DFT results

- SnZr₃O₈ in P2, monoclinic: DFT (PBEsol) volume 12 Å³/atom